HgPb$_{3}$S$_{5}$Sn (R3m, no. 160) by DFT-LDA → formation energy -0.7 eV per atom
Pb3Se4 (C2/m) by PET-OMAD-S (machine-learned potential) → formation energy -0.3 eV per atom
AlAsCdTe (R3m, no. 160) by RPA@r2SCAN → formation energy -0.5 eV per atom
GeMnVW (F$\bar{4}$3m, no. 216) by SOGGA (remark: not the ground state; doubtful) → formation energy 0.0 eV per atom
CaF$_{6}$RbRh (F$\bar{4}$3m, no. 216) by PET-MAD-S 1.6 (machine-learned potential) → formation energy -2.8 eV per atom
LaIr3Ni2 (P6/mmm) by RPA@r2SCAN → formation energy -0.4 eV per atom
O$_{4}$Sr$_{2}$Ta (I4/mmm, no. 139) by RPA@r2SCAN → formation energy -3.0 eV per atom
As$_{2}$Sc$_{3}$Se (C2/m, no. 12), C2/m site ordering by MACE-MPA-0 (machine-learned potential) → formation energy -1.5 eV per atom